{"compound": "SrTi(PO4)2", "space_group": "C2/c", "system": "at 600 K", "method": "r²SCAN", "phonon thermal conductivity [W/(m·K)]": 1.7, "isotopically pure lattice thermal conductivity [W/(m·K)]": 1.7, "lattice thermal conductivity of a polycrystal with 100 nm grains [W/(m·K)]": 1.6, "lattice thermal diffusivity [mm²/s]": 0.62, "CV [MJ/(m³ K)]": 2.76, "heat-capacity-weighted mean anharmonic linewidth relative to frequency (%)": 5.1}
{"compound": "Ga₂TeSe₂", "space_group": "Cc, No. 9", "method": "r2SCAN+rVV10 and r2SCAN", "dominant Raman mode frequency [cm⁻¹]": 139, "percent area of the most intense Raman band": 54, "scattering efficiency of the strongest Raman line [×10⁻⁹ per cm per sr]": 4700, "Raman efficiency (total) [×10⁻⁹ per cm per sr]": 8700, "average ion-clamped dielectric constant": 7.40}